DFT results

Q: What does DFT (r2SCAN) give for tetragonal HfVSb in I4/mmm?
A: The volume is 19.3 Å³/atom.